Relaxed structures from a DFT study of Te on Si's site next to interstitial Cl in Si (Fd-3m)

They can include metastable forms and reference structures, such as a clean host or a free molecule. Learned potentials proposed many of the starting structures, and made any amorphous part.

A periodic cell (ClSi255Te, charge +1), relaxed in r2SCAN:
257
Lattice="-10.8885 10.8885 10.8885 10.8885 -10.8885 10.8885 10.8885 10.8885 -10.8885" pbc="T T T"
Si 9.527 9.554 -9.501
Si 10.88 8.169 -8.158
Si 8.164 10.904 -8.152
Si 9.523 6.804 -6.801
Si 6.808 9.526 -6.802
Si 12.242 9.525 -6.8
Si 5.446 5.443 -5.44
Si 8.167 8.165 -5.44
Si 13.594 8.156 -5.442
Si 5.453 10.883 -5.438
Si 8.167 13.606 -5.45
Si 9.523 4.082 -4.082
Si 6.812 6.799 -4.079
Si 12.239 6.801 -4.078
Si 4.102 9.519 -4.072
Si 9.527 9.528 -4.084
Si 6.814 12.244 -4.083
Si 4.122 14.992 -4.068
Si 16.337 2.722 -2.724
Si 2.722 5.445 -2.721
Si 8.168 5.439 -2.717
Si 13.611 5.446 -2.724
Si 5.457 8.155 -2.715
Si 10.887 8.17 -2.723
Si 8.172 10.886 -2.719
Si 5.461 13.599 -2.716
Si 2.725 16.336 -2.721
Si 2.834 10.856 -2.607
Si 1.361 4.086 -1.359
Si 6.802 4.08 -1.358
Si 12.249 4.083 -1.366
Si 4.086 6.801 -1.357
Si 9.526 6.813 -1.365
Si 6.813 9.526 -1.355
Si 6.815 14.955 -1.367
Si 4.08 17.691 -1.363
Si 1.364 9.516 -1.348
Si 4.15 12.253 -1.293
Si 1.38 14.991 -1.324
Si 16.333 0.006 0.004
Si 2.72 2.723 0.002
Si 8.16 2.696 -0.013
Si 13.624 2.731 -0.014
Si 0.002 5.444 0.002
Si 5.448 5.44 0.007
Si 10.895 5.456 -0.013
Si 2.724 8.155 0.01
Si 8.172 8.167 0.005
Si 0.004 10.883 0.004
Si 5.486 10.881 0.043
Si 2.731 13.6 0.018
Si -0.012 16.341 0.018
Si 5.428 16.297 -0.021
Si 2.684 19.038 -0.021
Si 6.687 1.336 1.231
Si 12.278 1.333 1.333
Si 9.496 4.109 1.333
Si 14.993 4.094 1.349
Si 12.259 6.826 1.349
Si 14.976 -1.36 1.363
Si 1.356 1.365 1.36
Si 17.698 1.367 1.36
Si -1.359 4.085 1.36
Si 4.095 4.074 1.369
Si 1.366 6.796 1.368
Si 6.805 6.809 1.363
Si -1.359 9.525 1.362
Si 4.085 9.524 1.367
Si 9.532 9.532 1.36
Si 1.359 12.241 1.367
Si 6.83 12.25 1.387
Si 4.078 14.956 1.373
Si 1.344 17.688 1.373
Si 7.708 -0.456 2.302
Si 11.117 2.952 2.552
Si 10.857 -2.721 2.727
Si 16.332 -2.721 2.729
Si 2.706 -0.011 2.714
Si 13.634 0.012 2.733
Si -0.001 2.725 2.723
Si 5.448 2.686 2.725
Si 16.343 2.732 2.717
Si -2.716 5.449 2.719
Si 2.729 5.436 2.728
Si 8.177 5.467 2.734
Si 13.723 5.557 2.684
Si 0.005 8.164 2.722
Si 5.444 8.166 2.728
Si 10.898 8.177 2.717
Si -2.717 10.894 2.719
Si 2.723 10.884 2.727
Si 8.18 10.887 2.736
Si -0.025 13.586 2.721
Si 5.447 13.603 2.731
Si -2.727 16.334 2.727
Si 2.652 16.264 2.719
Si 6.569 -1.598 4
Cl 8.536 0.471 3.961
Si 14.976 -4.084 4.088
Si 12.266 -1.364 4.066
Si 4.066 1.346 4.078
Si -1.358 1.366 4.087
Si 14.997 1.374 4.093
Si -4.074 4.088 4.08
Si 1.363 4.082 4.083
Si 6.804 4.097 4.067
Si 12.406 4.24 4.072
Si -1.357 6.806 4.082
Si 4.082 6.809 4.088
Si 9.54 6.83 4.093
Si -4.063 9.548 4.085
Si 1.361 9.525 4.085
Si 6.803 9.53 4.086
Si -1.371 12.24 4.087
Si 4.081 12.245 4.087
Si 1.317 14.928 4.09
Si -4.085 14.971 4.085
Si 6.802 14.965 4.089
Si 3.973 17.585 4.1
Te 10.402 2.23 4.884
Si 8.131 -2.73 5.391
Si -0.001 0.003 5.447
Si 5.435 -0.036 5.394
Si 2.72 2.72 5.443
Si 0.002 5.444 5.443
Si -5.423 5.458 5.438
Si -2.714 8.17 5.44
Si 2.72 8.168 5.448
Si -5.441 10.897 5.44
Si 0 10.887 5.444
Si 5.442 10.889 5.448
Si 10.881 10.89 5.437
Si -2.724 13.611 5.445
Si 2.717 13.603 5.445
Si -0.008 16.328 5.446
Si 5.432 16.318 5.446
Si 13.617 -2.726 5.452
Si 13.666 2.75 5.46
Si 5.441 5.449 5.451
Si 10.917 5.5 5.461
Si 8.16 8.175 5.45
Si 11.136 -0.115 5.692
Si 8.054 2.977 5.701
Si 9.528 -6.804 6.805
Si 14.969 -6.803 6.804
Si 6.799 -4.082 6.795
Si 12.246 -4.084 6.804
Si 4.081 -1.366 6.797
Si 9.494 -1.375 6.802
Si 6.788 1.333 6.806
Si 1.362 1.363 6.805
Si -1.356 4.068 6.79
Si 4.081 4.08 6.804
Si -4.071 6.807 6.798
Si 1.362 6.804 6.805
Si 6.797 6.823 6.816
Si 12.27 6.844 6.821
Si -1.357 9.525 6.804
Si 4.076 9.534 6.809
Si 9.52 9.536 6.805
Si 1.359 12.245 6.806
Si -4.086 12.254 6.803
Si 6.806 12.25 6.804
Si 4.078 14.962 6.81
Si 12.425 1.375 6.973
Si 9.545 4.263 6.978
Si -2.723 5.414 8.138
Si -5.456 8.154 8.145
Si 10.888 -8.164 8.167
Si 8.169 -5.439 8.156
Si 5.446 -2.719 8.159
Si 10.884 -2.726 8.163
Si 2.725 0.004 8.158
Si 8.174 0.01 8.177
Si 0.002 2.723 8.167
Si 5.437 2.719 8.167
Si 10.914 2.747 8.217
Si 2.722 5.445 8.168
Si -0.002 8.162 8.165
Si 5.433 8.179 8.173
Si 10.876 8.183 8.172
Si -2.73 10.881 8.155
Si 2.717 10.891 8.171
Si 8.163 10.894 8.169
Si -5.451 13.61 8.164
Si 0.001 13.612 8.16
Si 8.133 5.558 8.283
Si 9.525 -9.522 9.527
Si 6.813 -6.801 9.517
Si 4.086 -4.08 9.523
Si 9.528 -4.085 9.529
Si 1.364 -1.353 9.518
Si 6.805 -1.36 9.525
Si -1.356 1.36 9.527
Si 4.078 1.362 9.531
Si 9.536 1.37 9.541
Si 1.363 4.084 9.529
Si 6.794 4.087 9.541
Si -1.359 6.755 9.482
Si 4.079 6.808 9.531
Si -4.101 9.511 9.497
Si 1.358 9.525 9.531
Si 6.803 9.535 9.533
Si 12.231 9.537 9.521
Si -1.365 12.246 9.507
Si 4.091 12.25 9.523
Si -6.863 12.253 9.476
Si 9.531 6.873 9.596
Si -2.756 8.08 10.808
Si -5.542 10.854 10.797
Si 10.882 -10.88 10.892
Si 8.168 -8.16 10.886
Si 5.459 -5.438 10.874
Si 2.727 -2.708 10.874
Si 8.171 -2.719 10.884
Si 0.005 0.002 10.886
Si 5.446 0.005 10.885
Si -2.714 2.716 10.892
Si 2.72 2.725 10.891
Si 8.16 2.726 10.893
Si 0 5.444 10.891
Si 5.433 5.447 10.899
Si 2.718 8.171 10.895
Si 8.158 8.21 10.933
Si -0.024 10.886 10.876
Si -1.377 9.419 12.134
Si 6.812 -4.078 12.246
Si 4.087 -1.354 12.246
Si 1.361 1.363 12.249
Si -1.358 4.079 12.248
Si -4.112 6.756 12.226
Si -6.857 9.499 12.225
Si 6.802 1.363 12.25
Si 4.074 4.088 12.257
Si 9.518 4.081 12.256
Si 1.354 6.816 12.256
Si 6.802 6.808 12.256
Si 5.482 -2.684 13.603
Si 2.726 0.006 13.607
Si 0.002 2.722 13.612
Si 5.442 2.727 13.611
Si -2.733 5.429 13.602
Si 2.715 5.451 13.617
Si -5.633 7.978 13.55
Si 4.147 -4.019 14.978
Si 1.365 -1.352 14.968
Si -1.359 1.364 14.974
Si 4.083 1.366 14.97
Si 1.36 4.085 14.971
Si -1.375 6.787 14.966
Si 2.735 -2.701 16.327
Si -2.72 2.722 16.335
Si 2.721 2.725 16.33
Si -0.001 5.442 16.331
Si 4.084 -1.348 17.687
Si 1.342 1.367 17.675
Si 2.687 -0.001 19.023

A periodic cell (ClSi255Te, charge +1), relaxed in r2SCAN:
257
Lattice="-10.8885 10.8885 10.8885 10.8885 -10.8885 10.8885 10.8885 10.8885 -10.8885" pbc="T T T"
Si 12.244 9.527 -6.808
Si 8.113 8.153 -5.497
Si 13.601 8.161 -5.451
Si 10.877 10.888 -5.454
Si 10.892 5.447 -5.444
Si 9.439 9.539 -4.165
Si 9.531 4.086 -4.081
Si 6.79 6.8 -4.093
Si 12.258 6.801 -4.08
Si 6.792 12.259 -4.09
Si 13.673 5.404 -2.763
Si 10.776 8.178 -2.825
Si 10.892 2.723 -2.72
Si 8.148 5.437 -2.73
Si 5.437 8.163 -2.73
Si 2.726 10.89 -2.726
Si 8.142 10.89 -2.734
Si 5.434 13.624 -2.735
Si 12.018 9.728 -1.552
Si 14.97 1.359 -1.36
Si 1.37 4.084 -1.358
Si 6.79 4.074 -1.367
Si 12.258 4.087 -1.366
Si 17.71 4.062 -1.369
Si 4.083 6.799 -1.368
Si 9.499 6.8 -1.367
Si 1.37 9.529 -1.363
Si 6.791 9.529 -1.368
Si 4.081 12.257 -1.369
Si 9.488 12.274 -1.373
Si 1.374 14.986 -1.368
Si 6.787 14.987 -1.372
Te 12.931 7.547 -0.621
Si 16.324 0.002 0.008
Si 2.726 2.717 0
Si 8.113 2.671 -0.014
Si 13.601 2.716 -0.006
Si 10.776 5.343 0.011
Si 0.016 5.442 0.001
Si 5.437 5.437 -0.004
Si 2.724 8.159 -0.008
Si 8.142 8.159 -0.008
Si 0.015 10.893 -0.002
Si 5.436 10.89 -0.006
Si 2.725 13.617 -0.005
Si 8.134 13.629 -0.004
Si 0.014 16.344 -0.004
Si 2.719 19.053 -0.003
Si 0.003 21.771 0.002
Si 9.526 -1.361 1.359
Si 20.414 -1.362 1.36
Si 1.377 1.344 1.36
Si 6.775 1.33 1.364
Si 12.244 1.359 1.36
Si 17.695 1.362 1.359
Si -1.311 4.045 1.354
Si 9.44 4.002 1.372
Si 4.082 4.078 1.363
Si 14.973 4.068 1.351
Si 1.37 6.804 1.363
Si 6.791 6.799 1.362
Si -1.339 9.529 1.362
Si 4.082 9.518 1.351
Si 9.483 9.53 1.363
Si 1.371 12.253 1.359
Si 6.789 12.255 1.357
Si -1.335 14.986 1.357
Si 4.08 14.977 1.358
Si 1.364 17.699 1.361
Si 12.019 6.615 1.561
Si 5.435 -2.714 2.724
Si 2.727 -0.009 2.725
Si 8.164 -0.003 2.722
Si 13.616 0.003 2.712
Si 19.053 0 2.719
Si 0.029 2.698 2.721
Si 5.439 2.715 2.724
Si 10.877 2.713 2.721
Si 16.341 2.725 2.726
Si -2.623 5.383 2.747
Si 2.726 5.441 2.723
Si 8.142 5.433 2.723
Si 0.015 8.165 2.726
Si 5.436 8.161 2.723
Si -2.685 10.898 2.731
Si 2.725 10.876 2.709
Si 8.14 10.899 2.732
Si 0.013 13.617 2.72
Si 5.435 13.614 2.72
Si -2.715 16.329 2.715
Si 2.722 16.336 2.72
Si -0.003 19.054 2.72
Si 13.645 5.426 2.75
Si 10.824 8.218 2.787
Si 4.081 -4.082 4.081
Si 6.806 -1.362 4.084
Si 12.266 -1.362 4.066
Si 17.663 -1.358 4.052
Si -1.362 1.366 4.076
Si 4.083 1.355 4.087
Si 9.527 1.354 4.088
Si 14.971 1.365 4.077
Si -4.072 4.089 4.081
Si 1.368 4.079 4.084
Si 6.792 4.077 4.092
Si 12.239 4.075 4.089
Si -1.326 6.801 4.1
Si 4.081 6.798 4.09
Si 9.489 6.794 4.107
Si -4.017 9.541 4.118
Si 1.371 9.526 4.086
Si 6.789 9.524 4.088
Si 4.082 12.231 4.064
Si -1.336 12.257 4.09
Si 9.487 12.267 4.1
Si -4.073 14.972 4.084
Si 1.366 14.974 4.082
Si -1.363 17.691 4.078
Si 12.134 9.56 4.228
Si 8.181 -2.719 5.432
Si 13.614 -2.721 5.438
Si 5.453 0.004 5.447
Si 10.917 0 5.42
Si 16.327 0.002 5.437
Si -2.722 2.722 5.446
Si 2.725 2.72 5.444
Si 8.166 2.724 5.444
Si 13.614 2.722 5.442
Si 10.886 5.448 5.445
Si 2.725 8.162 5.45
Si 0.013 10.887 5.45
Si 5.435 10.887 5.447
Si -2.711 13.61 5.443
Si 2.719 13.581 5.414
Si 5.439 16.331 5.437
Si 10.883 -5.43 5.455
Si 0.021 5.439 5.459
Si 5.434 5.432 5.457
Si -2.682 8.163 5.466
Si 8.134 8.163 5.462
Si -5.426 10.872 5.455
Si 10.788 10.926 5.539
Si 8.138 13.626 5.459
Si 9.525 -6.802 6.808
Si 6.822 -4.09 6.783
Si 12.258 -4.079 6.805
Si 4.084 -1.37 6.789
Si 9.577 -1.368 6.766
Si 14.97 -1.359 6.799
Si 1.351 1.368 6.797
Si 6.817 1.359 6.811
Si 12.256 1.362 6.801
Si -1.36 4.085 6.805
Si 4.084 4.065 6.822
Si 9.528 4.084 6.807
Si 14.972 4.1 6.786
Si -4.076 6.812 6.8
Si 1.374 6.799 6.819
Si 6.788 6.795 6.82
Si 12.252 6.814 6.795
Si -6.802 9.534 6.816
Si -1.335 9.524 6.819
Si 4.08 9.525 6.81
Si 1.366 12.249 6.807
Si 6.795 12.244 6.813
Si -4.073 12.251 6.805
Si 4.09 14.921 6.754
Si 9.469 9.515 6.855
Si 5.523 -2.661 8.134
Si 2.757 0.028 8.147
Si 8.265 0.025 8.105
Si 10.883 -8.155 8.18
Si 8.17 -5.441 8.169
Si 13.612 -5.449 8.161
Si 10.904 -2.721 8.163
Si -0.003 2.724 8.17
Si 5.448 2.705 8.188
Si 10.909 2.737 8.161
Si -2.723 5.447 8.164
Si 2.728 5.434 8.178
Si 8.166 5.442 8.169
Si 13.617 5.456 8.156
Si -5.437 8.167 8.166
Si 0.014 8.163 8.177
Si 5.435 8.165 8.176
Si 10.885 8.165 8.166
Si -8.173 10.889 8.172
Si -2.715 10.882 8.162
Si 2.722 10.887 8.169
Si 8.135 10.888 8.197
Si -5.451 13.601 8.158
Si 5.439 13.604 8.164
Si 4.313 -4.152 9.458
Si 9.548 -4.089 9.521
Si 6.937 -1.319 9.457
Si 9.563 1.378 9.522
Si 1.363 4.073 9.535
Si 6.812 4.078 9.534
Si -6.806 6.814 9.522
Si -1.36 6.807 9.524
Si 4.082 6.8 9.535
Si 9.529 6.803 9.528
Si -4.079 9.528 9.525
Si 1.364 9.528 9.532
Si 6.786 9.523 9.547
Si 12.246 9.523 9.527
Si -6.806 12.245 9.527
Si -1.363 12.245 9.524
Si 9.531 12.24 9.53
Si 4.106 1.332 9.574
Si 5.628 0.042 10.836
Si 8.181 -8.178 10.891
Si 5.523 -5.476 10.949
Si 8.202 -2.727 10.883
Si -0.065 0.065 10.939
Si 2.731 2.721 10.911
Si 8.206 2.745 10.885
Si -0.003 5.444 10.887
Si 5.451 5.444 10.889
Si -5.453 5.454 10.886
Si -2.722 8.167 10.887
Si 2.719 8.164 10.886
Si 8.167 8.165 10.889
Si -5.46 10.869 10.885
Si -0.003 10.887 10.887
Si 4.861 -1.997 11.612
Si -1.419 4.133 12.236
Si -4.102 6.825 12.244
Si 1.357 6.806 12.245
Si 6.809 6.803 12.249
Si -6.815 9.519 12.248
Si 4.073 9.527 12.24
Si 6.937 -4.153 12.291
Si 6.872 1.397 12.263
Si 1.245 1.507 12.281
Si 4.086 4.095 12.256
Cl 2.879 -1.235 12.374
Si 5.462 2.734 13.593
Si -0.1 2.818 13.647
Si -2.754 5.476 13.61
Si 2.716 5.45 13.611
Si 0.003 8.169 13.604
Si 5.429 8.164 13.59
Si 5.628 -2.774 13.652
Si 2.417 0.271 13.881
Si 4.106 -4.036 14.942
Si 4.135 1.385 14.995
Si -4.094 4.092 14.965
Si 1.349 4.105 14.98
Si -1.357 6.809 14.962
Si 4.082 6.805 14.966
Si 5.448 -5.422 16.315
Si 2.731 -2.699 16.331
Si 2.703 2.725 16.335
Si 5.438 5.437 16.323
Si 1.349 1.37 17.715
Si 4.08 4.079 17.689

A periodic cell (ClSi255Te, charge +1), relaxed in r2SCAN:
257
Lattice="-10.8885 10.8885 10.8885 10.8885 -10.8885 10.8885 10.8885 10.8885 -10.8885" pbc="T T T"
Si 9.53 9.53 -9.524
Si 10.902 8.179 -8.169
Si 8.172 10.891 -8.163
Si 9.549 6.826 -6.804
Si 6.813 9.532 -6.801
Si 10.898 5.45 -5.451
Si 5.445 5.458 -5.44
Si 8.176 8.172 -5.442
Si 5.447 10.895 -5.448
Si 9.547 4.095 -4.077
Si 6.815 6.812 -4.082
Si 12.255 6.808 -4.089
Si 4.091 9.536 -4.085
Si 9.535 9.531 -4.076
Si 6.802 12.256 -4.089
Si 4.087 4.124 -4.048
Si 13.604 5.361 -2.81
Si 5.445 2.731 -2.714
Si 10.898 2.72 -2.721
Si 8.174 5.449 -2.722
Si 2.722 5.474 -2.697
Si 5.447 8.171 -2.725
Si 10.901 8.172 -2.713
Si 2.729 10.897 -2.727
Si 8.159 10.893 -2.73
Si 5.435 13.622 -2.74
Si 15.024 6.66 -1.512
Si 4.091 1.371 -1.351
Si 14.97 1.36 -1.359
Si 6.815 4.089 -1.359
Si 12.255 4.082 -1.363
Si 17.715 4.055 -1.377
Si 4.091 6.821 -1.35
Si 9.535 6.812 -1.359
Si 1.373 9.534 -1.365
Si 6.807 9.53 -1.366
Si 9.525 12.239 -1.369
Si 4.087 12.257 -1.368
Si 6.792 14.975 -1.379
Si 4.078 17.694 -1.364
Si 20.404 1.349 -1.346
Si 9.549 1.367 -1.346
Si 1.372 4.094 -1.347
Si 13.681 7.98 -0.192
Si 0.003 -0.001 0.003
Si 5.451 0.008 0.003
Si 10.902 0.002 0.008
Si 16.307 0.004 0.028
Si 2.728 2.728 0.007
Si 8.176 2.729 0.001
Si 13.613 2.723 -0.001
Si 19.06 2.709 0.009
Si 0.012 5.445 0.008
Si 5.447 5.446 0
Si 16.358 5.406 -0.025
Si 10.901 5.458 0.001
Si 2.726 8.173 0.001
Si 8.164 8.168 -0.004
Si 0.015 10.895 -0.008
Si 5.445 10.89 -0.007
Si 10.881 10.883 -0.002
Si 2.727 13.619 -0.01
Si 8.144 13.61 -0.025
Si 0.008 16.337 -0.002
Si 12.289 6.82 1.344
Si -1.335 9.519 1.347
Si 9.53 -1.353 1.359
Si 14.959 -1.361 1.377
Si 4.07 -1.341 1.357
Si 1.369 1.359 1.36
Si 6.813 1.37 1.361
Si 12.255 1.367 1.367
Si 17.692 1.359 1.37
Si -1.329 4.053 1.357
Si 4.09 4.086 1.364
Si 9.535 4.094 1.36
Si 14.983 4.078 1.354
Si 1.373 6.806 1.363
Si 6.807 6.805 1.359
Si 4.089 9.526 1.354
Si 9.518 9.529 1.359
Si 1.372 12.254 1.353
Si 6.803 12.252 1.353
Si -1.347 14.975 1.358
Si 4.084 14.976 1.355
Si 1.365 17.699 1.359
Si 5.419 -2.689 2.721
Si 10.892 -2.714 2.716
Si 16.339 -2.714 2.725
Si 2.723 0.01 2.724
Si 8.171 0.009 2.72
Si 13.611 0.007 2.728
Si 0.019 2.708 2.727
Si 5.447 2.723 2.723
Si 10.889 2.731 2.719
Si 16.338 2.724 2.726
Si -2.671 5.396 2.722
Si 2.729 5.444 2.725
Si 8.158 5.441 2.722
Si 13.617 5.442 2.707
Si 0.015 8.163 2.724
Si 5.445 8.164 2.719
Si 10.879 8.168 2.713
Si -2.677 10.888 2.717
Si 2.726 10.879 2.708
Si 8.161 10.892 2.721
Si 0.015 13.616 2.714
Si 5.443 13.609 2.712
Si 2.726 16.338 2.716
Si -2.687 16.364 2.714
Si -4.023 9.489 4.045
Si 4.082 -4.076 4.077
Si 9.515 -4.063 4.066
Si 14.98 -4.068 4.088
Si 1.367 -1.351 4.084
Si 12.257 -1.357 4.076
Si 6.804 -1.347 4.076
Si -1.359 1.365 4.087
Si 4.086 1.365 4.083
Si 9.53 1.369 4.082
Si 14.975 1.366 4.082
Si -4.083 4.09 4.084
Si 1.372 4.078 4.085
Si 6.802 4.082 4.085
Si 12.252 4.091 4.076
Si -1.337 6.788 4.078
Si 4.087 6.803 4.086
Si 9.524 6.801 4.068
Si 1.372 9.524 4.083
Si 6.803 9.524 4.081
Si 4.089 12.23 4.059
Si -1.332 12.253 4.082
Si 9.504 12.264 4.093
Si -4.02 15.023 4.11
Si 1.37 14.975 4.077
Si 6.796 14.977 4.072
Si 12.022 9.534 4.239
Si 2.724 -2.719 5.441
Si 8.171 -2.708 5.427
Si 13.617 -2.71 5.445
Si 0.001 0.002 5.448
Si 5.449 0.008 5.442
Si 10.907 0.01 5.426
Si -2.721 2.728 5.447
Si 2.725 2.717 5.449
Si 8.167 2.73 5.445
Si 13.613 2.731 5.434
Si 0.014 5.435 5.45
Si 10.892 5.457 5.432
Si -2.691 8.145 5.449
Si 8.144 8.146 5.439
Si 2.727 8.161 5.448
Si 0.015 10.885 5.445
Si 5.443 10.883 5.438
Si -2.686 13.615 5.444
Si 2.724 13.578 5.406
Si 5.441 16.328 5.43
Si 10.87 -5.396 5.459
Si 5.434 5.432 5.45
Si -5.26 10.761 5.586
Si 10.715 10.874 5.613
Si 4.089 14.92 6.749
Si 9.534 -6.798 6.808
Si 6.827 -4.094 6.773
Si 12.26 -4.064 6.811
Si 4.095 -1.363 6.796
Si 9.559 -1.36 6.772
Si 1.364 1.359 6.808
Si 6.806 1.367 6.808
Si 12.26 1.367 6.796
Si -1.354 4.082 6.81
Si 4.077 4.074 6.816
Si 9.535 4.093 6.799
Si 14.965 4.098 6.791
Si -4.082 6.806 6.8
Si 1.367 6.799 6.812
Si 6.791 6.793 6.804
Si 12.251 6.834 6.781
Si -6.819 9.52 6.833
Si -1.347 9.529 6.803
Si 4.084 9.527 6.805
Si 1.37 12.249 6.804
Si 6.797 12.243 6.805
Si 9.39 9.488 6.912
Si -4.02 12.281 6.851
Si 5.469 -2.742 8.123
Si 8.216 0.005 8.115
Si 13.605 5.464 8.149
Si 10.87 -8.146 8.21
Si 8.171 -5.444 8.162
Si 10.901 -2.71 8.162
Si 2.728 -0.01 8.159
Si 0.004 2.715 8.175
Si 5.434 2.715 8.183
Si 10.903 2.732 8.152
Si -2.72 5.445 8.163
Si 2.716 5.432 8.181
Si 8.168 5.446 8.163
Si -5.435 8.161 8.175
Si 0.008 8.169 8.165
Si 5.44 8.165 8.167
Si 10.878 8.166 8.169
Si -8.169 10.905 8.188
Si -2.688 10.885 8.192
Si 2.726 10.887 8.166
Si 8.093 10.891 8.232
Si 5.441 13.601 8.157
Si 6.892 -1.39 9.444
Si 9.554 -4.093 9.513
Si 1.401 -1.373 9.538
Si 4.071 1.339 9.545
Si 9.551 1.361 9.506
Si 6.806 4.083 9.524
Si 12.255 4.095 9.517
Si -1.362 6.815 9.519
Si 4.078 6.807 9.523
Si 9.526 6.802 9.533
Si -4.08 9.536 9.529
Si 1.365 9.53 9.528
Si 12.243 9.524 9.527
Si 1.363 4.064 9.552
Si 6.759 9.522 9.572
Si 5.557 -0.017 10.777
Si 8.203 -2.736 10.87
Si 2.709 2.693 10.942
Si 8.197 2.732 10.862
Si -5.448 5.45 10.882
Si -0.011 5.452 10.884
Si 5.454 5.459 10.879
Si -8.165 8.172 10.885
Si -2.721 8.175 10.888
Si 2.723 8.168 10.889
Si 8.167 8.171 10.892
Si 4.45 -1.745 11.862
Si 6.894 -4.165 12.215
Si 6.866 1.329 12.207
Si 4.07 4.116 12.238
Si -1.497 4.193 12.206
Si 1.354 6.81 12.241
Si -4.129 6.854 12.24
Si 1.138 1.519 12.252
Si 6.809 6.812 12.253
Cl 2.867 -0.813 12.819
Si 5.629 2.87 13.479
Si 5.56 -2.831 13.587
Si -0.171 2.894 13.591
Si -2.795 5.514 13.608
Si 2.72 5.472 13.623
Si 1.492 0.886 14.492
Si 4.072 -4.06 14.943
Te 4.131 1.389 14.994
Si 1.299 4.145 14.95
Si 5.434 -5.422 16.32
Si 2.708 -2.664 16.299
Si -2.735 2.739 16.345
Si 2.559 2.846 16.452
Si 1.298 1.345 17.75
